1. SrYAuSi3 (Fmmm), 197Au Mössbauer spectrum: r2SCAN meta-GGA QS(Au) 2.79 mm/s, main component Vzz of the EFG tensor at Au 26.2 ×10²¹ V/m², electric field gradient asymmetry η at the gold nucleus 0.14
2. RbCd2F6 (P-31m): HSE06 hybrid DFT theoretical bandgap 0.31 eV
3. La2Au6Al3 (R-3c): r2SCAN meta-GGA main component Vzz of the EFG tensor at Au 15.7 ×10²¹ V/m², electric field gradient asymmetry η at the gold nucleus 0.70
4. SrCoNi (Imma): r2SCAN + spin-orbit coupling magnetic anisotropy constant K 0.33 MJ/m³, anisotropy energy E_ani 0.11 meV per magnetic atom, anisotropy field 2.2 T, dimensionless magnetic hardness (κ) 1.70, BH_max limit 29 kJ/m³